Calculated properties

otherwise H-terminated Si(001)-2×1, band of the Ge-H stretch of GeH bonded to three Si (one mode per cell) at the reacting site after the step Cl* + H* → HCl(g) (with one atom from each of two neighbouring top atoms that aren't dimerised (SiH-Cl and GeH-H); each site atom also has an outer H), in-plane cell area of 2.4 nm²; DFT-PBEsol (remark: the product may have lower forms); wave number (harmonic) 2014 cm⁻¹